With rev-vdW-DF2, we obtain for the band of the bend of CH bonded to two C and Hf (mixed with the C-C stretch of CH bonded to two C and Hf; the 3rd highest in wavenumber of 5 such; 2 modes per cell) at the reacting site after the step O-H* + Hf(MeCp)2Me(OMe) → O-Hf(MeCp)2(OMe)* + CH4 on hydroxylated (101) face of α-cristobalite SiO2 with 4.9 OH nm⁻² present as single silanols (in-plane cell area of 1.6 nm²) (remark: such values missed their lab check in r2SCAN+rVV10; the product may have lower forms) an ω_harm (intensity-weighted mean) of 928 cm⁻¹.